A 2D sheet of InSe was studied in HSE06@PBE, where its IP equals 5.79 eV.
Within GGA-PBEsol, CeZn5 in P6/mmm ((11-20) biaxial strain, ε∥ = +2.4%, ε⊥ = 0) is found to have an average nearest-neighbour interatomic distance of 2.703 angstrom, a minimum first-shell distance around Ce of 3.067 angstrom and a maximum first-shell bond length around cerium of 3.428 angstrom.
GaGe2SbTe5 in P3m1 (ε_biax = -1.5% in the (0001) plane) was studied in rVV10, where its cell parameter a equals 4.212 angstrom, its unit-cell parameter c equals 17.34 angstrom, its volumetric mass density equals 6.077 g/cm3, its average nearest-neighbour interatomic distance equals 2.947 angstrom, its minimum first-shell distance around Ge equals 2.936 angstrom and its maximum first-shell bond length around germanium equals 3.095 angstrom.
Within GGA-PBE, GeSi2O6 in C2 is found to have a cell parameter a of 8.803 angstrom, a b-axis lattice constant of 5.000 angstrom, a unit-cell parameter c of 5.586 angstrom, a volumetric mass density of 3.037 g/cm3, an average nearest-neighbour interatomic distance of 1.656 angstrom and an angle between the a and c axes of the conventional cell of 90.66 deg.
Within MACE-MPA-0 (machine-learned potential), LiBaP in P-62m (ε_biax = +0.8% in the (0001) plane) is found to have a wavenumber of the lowest-lying optical phonon at the Brillouin zone centre (negative if imaginary) of 64.02 1/cm.
RbCuO in I4/mmm (started as I4/mmm) was studied in SCAN (remark: doubtful: it includes the strain energy of another functional's geometry), where its enthalpy of formation equals -1.10 eV per atom.
Within GGA-PBE, CdSnO3 in Pnma is found to have an enthalpy of formation of -1.28 eV per atom.
Pt2PdNiGe4 in Pm (under uniaxial strain of -1.5% in the [001] direction) was studied in GGA-PBE, where its DOS within ~0.2 eV of EF equals 0.296 states/eV per atom, its strain energy equals 1.325 meV/atom and its uniaxial normal stress (compression negative) equals -1.750 GPa.